compound  symmetry  method  site moments (Ba) [μB]  site moments (Ni) [μB]
tetragonal BaGaNiZn2  P4/mmm, tetragonal  r2SCAN meta-GGA  0.08  0.12